Simulation summary

According to r2SCAN+D4, P2SeSBr4 (P1) has a ΔE_f of -0.30 eV atom⁻¹.